{"compound": "ordered W0.5Mo0.5O2", "space_group": "No. 8", "method": "HSE06@PBE", "theoretical smallest direct gap [eV]": 2.145}
{"compound": "In5AlP6", "space_group": "No. 8", "system": "uniaxial [001] strain of +3%, laterally clamped", "method": "SevenNet-0 (machine-learned potential)", "energy relative to the unstrained cell [meV/atom]": 6.220, "uniaxial stress, positive in tension [GPa]": 2.548}
{"compound": "Ge2SbTe2I3", "space_group": "No. 63", "method": "rev-vdW-DF2", "density [g/cm³]": 5.762, "mean distance to the nearest neighbour [Å]": 2.960, "lattice constant a [Å]": 4.299, "lattice constant b [Å]": 13.26, "lattice constant c [Å]": 18.26, "mean distance from the Te site to its 4 nearest neighbours [Å]": 2.951}
{"compound": "ordered CdSe0.5Te0.5", "space_group": "No. 156", "method": "HSE06@PBE", "theoretical smallest direct gap [eV]": 0.797}
{"compound": "InSbSTe2", "system": "two-dimensional (2D) nanosheet", "method": "revTPSS", "remark": "doubtful", "ionization potential [eV]": 5.9}
{"compound": "Sn3PtS8", "space_group": "No. 166", "method": "GLLB-SC", "mean electron mass [electron masses]": 0.55}
{"compound": "ordered MoSe1.25S0.75", "space_group": "No. 8", "system": "+1% axial strain in the [010] direction", "method": "r2SCAN+D3(BJ)", "lattice constant a [Å]": 11.23, "lattice constant b [Å]": 6.571, "lattice constant c [Å]": 7.425, "density [g/cm³]": 6.159, "mean distance to the nearest neighbour [Å]": 2.451, "shortest distance from Mo to its first shell of neighbours [Å]": 2.397}
{"compound": "NaAlTe2", "space_group": "No. 140", "method": "SCAN", "volume [Å³ per atom]": 29}
{"compound": "AgCu2Sn", "space_group": "No. 38", "system": "-0.75% equibiaxial strain in (100)", "method": "DFT-PBEsol", "volume [Å³ per atom]": 15}
{"compound": "Ca2MgCr2O7", "space_group": "No. 36", "method": "PBE+U", "net moment [μB per atom]": 0.3}
{"compound": "Sn2ZrTiO6", "space_group": "P4mm", "method": "LAK", "hole mass (harmonic mean over directions) [m_e]": 0.537}
{"compound": "ScFeRh", "space_group": "Imma", "system": "-1.5% biaxial strain in the (001) plane", "method": "DFT-PBE", "volume [Å³ per atom]": 15}